Computed values

Ba2CaMgGe2 (No. 26); PBEsol; energy of mixing from BaCaGe and BaMgGe in the Pnma structure 6.387 meV/atom
Sr2PtH4 (No. 139); r²SCAN; lattice constant a 3.832 Å; lattice constant c 13.99 Å
Mg3RhCu2(110) (No. 123), 6.6 Å film; rev-vdW-DF2 (remark: doubtful: it includes the strain energy of another functional's geometry); surface energy 1.30 J/m2
InGa6PN3Sb3 (No. 8); PET-OMat-S (machine-learned potential); elastic Debye temperature 277.5 K
LaYRu2Zn (No. 8), substitutional hafnium impurity at the yttrium site, 1 in 6; vdW-DF-C09; density of states within about 0.4 eV of the Fermi level 0.801 states/eV per atom
Nb5Cr4Fe(110) (No. 123), 4.3 Å film; r²SCAN; surface energy 2.27 J/m2
CrMnFeGa (No. 216), neutral hydrogen at an interstitial site, 32-atom cell, from the pure elements; r²SCAN (remark: doubtful: a missing or small moment may come from starting with too little spin, or none); formation energy 0.86 eV
HfVGaN (No. 164), neutral nitrogen-site vacancy (next to 6 V), 32-atom cell, from the pure elements; r²SCAN; formation energy 3.36 eV